Computed values

FeNiB$_2$ [Pmc2$_1$]; LDA; formation energy: -0.47 eV/atom